Simulation summary

AlPS4 (space group I-4, #82), +1% (001) biaxial strain by rSCAN → energy relative to the unstrained cell 0.269 meV/atom, mean in-plane stress, positive in tension 0.228 GPa
SrCu3S3O (space group Pm) by MACE-MPA-0 (machine-learned potential) (remark: doubtful: the cell and its end members may not have kept one structure) → energy of mixing from SrCu3O4 and SrCu3S4 in the Cmmm structure 32.72 meV/atom
La2ZnSn (space group Pmm2, #25) by SOGGA (remark: doubtful: it relaxed to a cell whose proportions differ from the given one's by over 8%) → theoretical band gap 0.00 eV
InGaBP3 (space group Imm2) by LMBJ → hole mass (harmonic mean over directions) 0.301 m_e
PbCd2ZnSe4 (space group Pm, #6), +1.2% (001) biaxial strain by DFT-r2SCAN → volume 28.9 Å³/atom
ordered Cu2FeSi0.5Ge0.5S4 (space group Pm, #6) by DFT-HSE06 → lowest optical phonon at the zone centre (negative if imaginary) 62.72 cm⁻¹
InAlGaP2Sb (space group Cm, #8) by DFT-HSE06 → energy of mixing from InGa2P2Sb and InAl2P2Sb in the Cm structure 9.322 meV/atom
YGa3N4 (space group Pmm2, #25) by DFT-r2SCAN → lowest optical phonon at the zone centre (negative if imaginary) 113.3 cm⁻¹